Calculated properties

We ran HSE06 on monoclinic HgMoO4 in C2/c, #15 and found that its net magnetic moment is 0.00 μB/atom. When rhombohedral Li6TlSn in R-3m, #166 is calculated with r²SCAN+rVV10, the net magnetic moment is 0.00 μB/atom. We ran r2SCAN on BiNi2InO6 in R3 and found that its net magnetic moment is 0.00 μB/atom. We ran r2SCAN on tetragonal SmCoGa5 in P4/mmm, #123 (remark: 4f moments left out) and found that its net magnetic moment is 0.00 μB/atom. When enargite (Cu3AsS4) is calculated with r2SCAN, the net magnetic moment is 0.00 μB/atom. We ran r²SCAN+rVV10 on cubic MgSc2S4 in Fd-3m, #227 and found that its net magnetic moment is 0.00 μB/atom. When cubic TiPt7 in Fm-3m, #225 is calculated with r2SCAN, the net magnetic moment is 0.00 μB/atom. We ran r²SCAN+rVV10 on cubic InTaF6 in Fm-3m, #225 and found that its net magnetic moment is 0.00 μB/atom. We ran r²SCANh on triclinic La7BiInAl7O24 in P1, #1 and found that its net magnetic moment is 0.00 μB/atom. We ran r2SCAN on tetragonal Ca3EuO4 in P4/mmm, #123 (remark: the magnetic order is undecided) and found that its net magnetic moment is 0.88 μB/atom. When tetragonal MnBe15Sn16P32 in P-4, #81 is calculated with r2SCAN (remark: the magnetic order is undecided), the net magnetic moment is 0.08 μB/atom. We ran r²SCAN+rVV10 on wulfenite (PbMoO4) in I41/a and found that its net magnetic moment is 0.00 μB/atom. We ran PBEsol on Zr3AlC2 MAX phase in P6_3/mmc, #194 and found that its net magnetic moment is 0.00 μB/atom. When triclinic Cs8Cd8In7TiF48 in P-1, #2 is calculated with r2SCAN (remark: the magnetic order is undecided), the net magnetic moment is 0.01 μB/atom. When half-Heusler ScPtSb in F-43m, #216 is calculated with r2SCAN, the net magnetic moment is 0.00 μB/atom. We ran r2SCAN on hexagonal SmFe4Co in P-6m2, #187 (remark: 4f moments left out) and found that its net magnetic moment is 1.91 μB/atom.